First-principles data

Q: What does HSE06 give for the (11-20) surface of KAsSeO6 (P312) (9.7 Å film)?
A: The nearest-neighbor distance averaged over all atoms is 1.851 angstrom, the film thickness t from the outermost nuclear positions is 9.682 angstrom and the smallest interatomic separation is 1.604 angstrom.

Task: estimate the r2SCAN+rVV10 result for a neutral Sc monovacancy in Sc2Cu2Bi (P4/mbm) (supercell of 30 atoms).
Answer: N(E) within ~0.4 eV of EF 0.578 states/eV per atom